First-principles data

1. WV (space group P4/nmm, no. 129): r2SCAN lightness in the CIE L*a*b* color space 79, CIELAB a* (+ red, − green) 1, b* (CIELAB color) 1, C*ab 1
2. AgMgSrBa (space group F-43m, no. 216): r2SCAN lightness in the CIE L*a*b* color space 72, CIELAB a* (+ red, − green) -9, b* (CIELAB color) -12, C*ab 15